First-principles data

We ran r²SCAN on HSE06 geometries on a Cl–Sc defect pair (Cl_C–Sc_Si) in 4H-carborundum [P6₃mc] (4H polytype, charge -1, spin 1/2, on the hexagonal site of C and the quasi-cubic site of Si, about C1 symmetry, nucleus: C with 4 Si at 1.83 to 1.90 Å, 1.83 Å from the atom with the most spin) (remark: in a test radical the isotropic part was over 25% off the all-electron value) and found that its carbon-13 contact hyperfine coupling is 32.6 MHz and its dipolar ¹³C hyperfine coupling constant T (A∥ = a_iso + 2T) is 1.88 MHz.